Simulation summary

We ran PBEsol on a neutral P vacancy (VP) (site 2 of 2) in In₃Ga₅P₂As₆ (P1, #1) (pure-element reservoirs, 32-atom supercell) and found that its ΔE_f is 2.45 eV. When a neutral Pd vacancy (site 4 of 4) in Y2TiPd9 (P4/mmm) (24-atom cell, from the pure elements) is calculated with HSE06 (remark: doubtful: it includes the strain energy of another functional's geometry), the ΔE_f is 2.03 eV. We ran r2SCAN on a neutral Sn vacancy (VSn) in HfRhSn (P6̄2c, #190) (pure-element reservoirs, 36-atom supercell) and found that its ΔE_f is 2.79 eV. We ran PET-MAD-S 1.6 (machine-learned potential) on a neutral Ca vacancy (VCa) (3-fold site) in SrCa₂Cu₂ (Cc, #9) (pure-element reservoirs, 30-atom supercell) and found that its ΔE_f is 1.30 eV. We ran MACE-MPA-0 (machine-learned potential) on neutral As on the B site (AsB) (site 2 of 2) in Ga₄B₂As₅Sb (P3m1, #156) (pure-element reservoirs, 36-atom supercell) and found that its ΔE_f is -0.78 eV. When neutral Br on the Ni site (BrNi) in FrNiBr₃ (P6₃/mmc, #194) (pure-element reservoirs, 30-atom supercell) is calculated with r²SCAN+rVV10 (remark: doubtful: it includes the strain energy of another functional's geometry), the ΔE_f is 3.86 eV. We ran PBEsol on a neutral Gd vacancy (VGd) (site 2 of 4) in Sr₃Gd₄O₉ (R3, #146) (pure-element reservoirs, 32-atom supercell) and found that its ΔE_f is 10.67 eV. We ran r2SCAN on a neutral O vacancy (VO) in Sr₃LaFe₄O₁₂ (Im3̄m, #229) (pure-element reservoirs, 40-atom supercell) and found that its ΔE_f is 2.37 eV. We ran MACE-MPA-0 (machine-learned potential) on neutral Al on the As site (AlAs) in Al₃AsSb₂ (P6₃mc, #186) (pure-element reservoirs, 48-atom supercell) and found that its ΔE_f is 2.11 eV. We ran PBEsol on neutral Al on the Be site (AlBe) in BeInAlSe₄ (I4̄, #82) (pure-element reservoirs, 56-atom supercell) (remark: doubtful) and found that its ΔE_f is 0.49 eV. When neutral As on the In site (AsIn) (site 2 of 3) in In₃AlN₃As (P3m1, #156) (pure-element reservoirs, 32-atom supercell) is calculated with r²SCAN-L (remark: doubtful: it includes the strain energy of another functional's geometry), the ΔE_f is 2.64 eV. When a neutral Al vacancy (VAl) in Heusler NbCo₂Al (pure-element reservoirs, 32-atom supercell) is calculated with PBEsol, the ΔE_f is 3.61 eV. When a neutral Pd vacancy (VPd) (site 2 of 3) in Ca₄RhPd₃ (P4/mmm, #123) (pure-element reservoirs, 32-atom supercell) is calculated with LAK (remark: doubtful: it includes the strain energy of another functional's geometry), the ΔE_f is 1.12 eV. When a neutral Pt vacancy (site 4 of 5) in NbPt12Al3 (P4/mmm) (32-atom cell, from the pure elements) is calculated with r²SCAN+SOC (remark: doubtful: it includes the strain energy of another functional's geometry), the ΔE_f is 1.61 eV. When a neutral W vacancy in Ti2WRu (P4/mmm) (32-atom cell, from the pure elements) is calculated with PET-MAD-S 1.6 (machine-learned potential), the ΔE_f is 2.01 eV. When a neutral Se vacancy (VSe) (site 1 of 2) in ordered SrS₀.₂Se₀.₈ (I4/mmm, #139) (pure-element reservoirs, 30-atom supercell) is calculated with MACE-MPA-0+D3(BJ) (machine-learned potential), the ΔE_f is 4.98 eV. We ran r2SCAN on a neutral Ga vacancy (VGa) (site 1 of 4) in Ga₄B₃As₇ (Cm, #8) (pure-element reservoirs, 42-atom supercell) (remark: doubtful) and found that its ΔE_f is 2.10 eV. When a neutral Cu-on-In antisite in Pd4Cu3In2 (C2/m) (36-atom cell, from the pure elements) is calculated with BEEF-vdW (remark: doubtful: it includes the strain energy of another functional's geometry), the ΔE_f is 0.58 eV. We ran optB88-vdW on a neutral B interstitial defect (Bᵢ) in La₂Nb₂O₅S₂ (I4/mmm, #139) (pure-element reservoirs, 33-atom supercell) (remark: doubtful: it includes the strain energy of another functional's geometry) and found that its ΔE_f is 1.19 eV. We ran HSE06 on a neutral F vacancy (VF) (6-fold site) in Cs₂HgF₅ (P4/mmm, #123) (pure-element reservoirs, 32-atom supercell) (remark: doubtful: it includes the strain energy of another functional's geometry) and found that its ΔE_f is 0.70 eV. We ran vdW-DF3-opt2 on a neutral He interstitial defect (Heᵢ) in WPt₆Zn (P4/mmm, #123) (pure-element reservoirs, 32-atom supercell) (remark: doubtful: it includes the strain energy of another functional's geometry) and found that its ΔE_f is 4.39 eV. We ran PBEsol on neutral Si on the Ba site (SiBa) in EuGe2-type BaSi₂ (in the silicon-rich limit, using a cell of 27 atoms) and found that its ΔE_f is 1.95 eV. When neutral Zn on the S site (ZnS) (next to 1 Cd, 2 Hg and 1 Zn) in CdHgZnS₃ (Pmm2, #25) (pure-element reservoirs, 24-atom supercell) is calculated with HSE06 (remark: doubtful: it includes the strain energy of another functional's geometry), the ΔE_f is 3.74 eV. We ran PBEsol on a neutral Se vacancy (VSe) (next to 2 Cd, 2 Pb and 2 Sn) in Pb₃CdSn₂Se₆ (P1, #1) (pure-element reservoirs, 24-atom supercell) and found that its ΔE_f is 2.07 eV.